DFT results

Compound  Symmetry  Case  Theory  Remark  CBM effective mass [mₑ]  experimental value
Sc4Al3N7  C2/m  -  r2SCAN  -  0.38  -
Al3GaO6  R3  -  PBEsol  -  0.38  -
Cd5Se4Te  I-4m2  -  PBEsol  -  0.04  -
GeSi3O8  C2  -2.25% biaxial strain in the (001) plane, other dimensions held  PBE  -  0.61  -
CsCl-type CsBr  Pm-3m  -  PBE  -  0.32  -
B3Sb2As  Imm2  -  PBEsol+D3(BJ)  -  0.30  -
Mg2ZnO3  P-3m1  +1.6% uniaxial strain along [0001], other dimensions held  r2SCAN+D4  -  0.33  -
BaSrTi2O6  P4/mmm  on the lattice of BaSrHf2O6  r2SCAN  doubtful  0.71  -
Na2H4NiSe2O10  P-1  -2% (100) biaxial strain  PBE  doubtful: the differences between the cells may be largely numerical noise or rounding  4.15  -
InAl3P2As2  R3m  -0.75% (0001) biaxial strain  PBEsol  -  0.33  -
Li2CdSiTe4  I-4  +6.75% [100]/[001] shear strain  r2SCAN  doubtful  0.63  -
ScInN2  R-3m  -  LDA  -  0.39  -
Sn3S2Se  C2/m  +1% uniaxial deformation along [001]  rev-vdW-DF2  doubtful: the gap is so narrow that the bands may be inverted  0.23  -
In2TeSe  Cm  -2.4% strain along the [100] axis, no transverse cell relaxation  PBE+D3(BJ)  -  0.07  -
BaBiO2Cl  Cmcm  +1% biaxial strain in the (001) plane  LDA  -  0.85  -
Sn3S5Se  P3m1  -2.25% (0001) biaxial strain  r2SCAN+D3(BJ)  -  0.38  -
open-framework elemental silicon (Si24)  -  at 4 gigapascals  GFN1-xTB (tight binding)  doubtful  0.37  Si (phase not stated) at ambient pressure: electron mass = 0.19 m_e (smallest effective mass)
Li4Ti2PbSiO10  P-4m2  in the Li4Ti2SiGeO10 lattice  WC  -  2.54  -
IF3 (iodine(III) fluoride)  Cmc21  -  rev-vdW-DF2  -  2.88  -
Sc2O3 (scandium(III) oxide)  Pbcn  -  PBE  -  1.47  -
TiSnS3Se  P3m1  -  MS2  doubtful: the gap is so narrow that the bands may be inverted  0.70  -
SnSi2C3  P3m1  -  revTPSS  -  0.29  -
ZrTiCl8  P2  (001) plane strained biaxially by +1.5%, remaining dimensions unchanged  PBE+D3(BJ)  doubtful  6.03  -
InAlPAs  R3m  (0001) plane strained biaxially by -1.5%, remaining dimensions unchanged  PBEsol  -  0.32  -